Task: estimate the HSE06@PBE result for K2CdSe2O6 (space group R-3m).
Answer: calculated E_g (direct) 5.391 eV

Q: What does LDA give for BaSrGa4Te8 (space group C2) (+1.5% uniaxial strain along [001]) (remark: doubtful: the gap is so narrow that the bands may be crossed or inverted)?
A: The calculated E_g (direct) is 0.507 eV.

Task: estimate the revPBE result for K4PtPd (space group R-3m).
Answer: calculated E_g (direct) 0.996 eV

Q: What does PBE0@PBE give for Bi2Al4O9 (space group Pbam) (+1% biaxial strain in the (001) plane)?
A: The calculated E_g (direct) is 4.783 eV.

Q: What does HSE06 give for YGaO3 (space group R3c)?
A: The calculated E_g (direct) is 5.182 eV.

Q: What does PBEsol give for cubic perovskite strontium titanate (+2% biaxial strain in the (001) plane)?
A: The calculated E_g (direct) is 2.081 eV.
In the lab, unstrained SrTiO3 (cubic perovskite, Pm-3m) shows a smallest direct gap of 3.75 eV.

Q: What does GW (G0W0 from PBEsol) give for 2H-silicon carbide (-0.75% uniaxial strain along [11-20])?
A: The calculated E_g (direct) is 5.011 eV.
Measurements on unstrained SiC (3C, F-43m) find a smallest direct gap of 6.0 eV (298 K).

Task: estimate the HSE06@PBE result for ordered Ge0.5Si2.5N4 (space group I-4) (-0.75% uniaxial strain along [110]).
Answer: calculated E_g (direct) 5.506 eV